Calculated properties

With r²SCAN, we obtain for Al2NP in P-4m2, no. 115 (ordered Pm structure with 67% unlike-atom pairs) a computed band gap E_g of 0.0 eV.